According to DFT-HSE06, the complex formed by substitutional tin on the indium site and substitutional zinc on the indium site (Sn$_\text{In}$–Zn$_\text{In}$) in bixbyite indium oxide (Ia$\bar{3}$) (charge +1, spin 1/2, on the In site with 6 O at a mean 2.19 Å and the In site with 6 O at a mean 2.19 Å, about C1 symmetry, nucleus: In with 6 O at 2.12 to 2.26 Å, 2.26 Å from the atom with the most spin) (remark: a lower, rearranged state exists; the isotropic part lacks core polarization) has a Fermi contact hyperfine parameter a of ¹¹⁵In of -59.4 MHz and a b(¹¹⁵In) (A∥ = a + 2b) of -2.29 MHz. At the DD-PBE0 on HSE06 geometries level, an indium-on-phosphorus antisite (In$_\text{P}$) in zinc-blende indium phosphide (F$\bar{4}$3m) (charge +1, spin 3/2, about Td symmetry, nucleus: In with 4 P at 2.55 to 2.57 Å, 6.49 Å from the atom with the most spin, mean of 12 alike) (remark: the isotropic part lacks core polarization) shows a Fermi contact hyperfine parameter a of ¹¹⁵In of 19.3 MHz and a b(¹¹⁵In) (A∥ = a + 2b) of 2.44 MHz. At the r2SCAN on HSE06 geometries level, substitutional manganese on the gallium site (Mn$_\text{Ga}$) in monoclinic InGaZnO$_4$ (IGZO) (P2/m) (Ga and Zn ordered in rows, charge -1, spin 5/2, about Cs symmetry, nucleus: In with 6 O at 2.15 to 2.22 Å, 3.63 Å from the atom with the most spin, mean of 2 alike) (remark: the isotropic part lacks core polarization) shows a Fermi contact hyperfine parameter a of ¹¹⁵In of 15.1 MHz and a b(¹¹⁵In) (A∥ = a + 2b) of 0.47 MHz.